Calculated properties

Within hybrid DFT (HSE06), Br2 C1 Lu2 (R-3m, no. 166) is found to have a computed bandgap energy of 1.6 eV.

Within hybrid DFT (HSE06), LiBC (P63/mmc) is found to have a computed bandgap energy of 1.6 eV.

UO2Br2 (Cmce) was studied in hybrid DFT (HSE06), where its computed bandgap energy equals 3.4 eV.

K1 Na3 P4 Th2 (P-3m1, no. 164) was studied in hybrid DFT (HSE06), where its computed bandgap energy equals 1.8 eV.